First-principles data

trigonal Hf₂(CN₂)N₂ in P3̄m1, #164, temperature: 300 by r2SCAN => maximum directional lattice thermal conductivity at 300 K from the Boltzmann transport equation with r2SCAN 3.45 W m-1 K-1, κ_L (avg., isotopically pure, 300 K, r2SCAN-BTE) 3.31 W m-1 K-1, four-phonon scattering rate of heat-carrying phonons normalized to their total rate at 300 K (Boltzmann equation, r2SCAN functional) 21.5 %, MFP below which phonons contribute 50% of κ_lat at 300 K (r²SCAN, BTE) 6.9 nm, a-axis lattice thermal conductivity at 300 K (r2SCAN, phonon BTE) 3.45 W m-1 K-1, r2SCAN lattice thermal conductivity κ_L in the b direction at 300 K from the phonon Boltzmann equation 3.45 W m-1 K-1
orthorhombic SnGeO₄ in Cmmm, #65 by r2SCAN => maximum directional lattice thermal conductivity at 300 K from the Boltzmann transport equation with r2SCAN 38.52 W m-1 K-1, lattice thermal conductivity enhancement on isotopic purification at 300 K (r2SCAN) 3.9 %